Simulation summary

Formula & Symmetry & Case & Functional & Remark & Surface energy [J/m²] \\
\hline
CdTe & P42/mnm & (101) surface, 11.9 Å film & BLYP & doubtful: it includes the strain energy of another functional's geometry & 0.13 \\
InAlS2 & I4/mcm & (100) surface, 7.8 Å film & PET-MAD-S 1.6 (machine-learned potential) & - & 0.11 \\
tetragonal Ru₄FeGa₅(110) & No. 123 & 8.4 Å thick layer & DFT-LDA & doubtful: it includes the strain energy of another functional's geometry & 2.05 \\
hexagonal CaHg₂(112̄0) & No. 191 & 12.2 Å thick layer & r2SCAN meta-GGA & - & 0.81 \\
CaHfO3 & R-3 & (11-20) surface, 11.0 Å film & r2SCAN meta-GGA & - & 1.38 \\
rhombohedral Sc₃S₂(112̄0) & No. 166 & 3.6 Å thick layer & MACE-MPA-0 (machine-learned potential) & - & 1.03 \\
tetragonal ordered Sr₀.₈Ca₀.₂Te(110) & No. 139 & 13.1 Å thick layer & MACE-MPA-0 (machine-learned potential) & - & 0.29 \\
SrMgZn2F8 & Cmmm & (010) surface, 10.6 Å film & r²SCAN+D3(BJ)+SOC & - & 0.58 \\
Ni3In4 & C2/m & (110) surface, 7.8 Å film & r²SCAN+rVV10 & doubtful: it includes the strain energy of another functional's geometry & 1.36 \\
Y3Cu4Zn2 & C2/m & (010) surface, 8.5 Å film & HSE06 hybrid DFT & doubtful: it includes the strain energy of another functional's geometry & 1.20 \\
tetragonal BaScSi(100) & No. 129 & 7.2 Å thick layer & HSEsol & doubtful: it includes the strain energy of another functional's geometry & 0.93 \\
orthorhombic ScBiO₃(100) & No. 62 & 5.8 Å thick layer & HSE06 hybrid DFT & - & 0.77 \\
SnTaO3 & C2 & (100) surface, 7.7 Å film & r²SCAN+D3(BJ)-ATM & - & 0.90 \\
tetragonal LiPdH(110) & No. 123 & 15.6 Å thick layer & WC & doubtful: it includes the strain energy of another functional's geometry & 1.20 \\
cubic RhZnSn(110) & No. 216 & 10.7 Å thick layer & HISS & doubtful: it includes the strain energy of another functional's geometry & 1.12 \\
monoclinic InGa₂AlO₆(001) & No. 15 & 5.2 Å thick layer & HSE06 hybrid DFT & - & 1.13 \\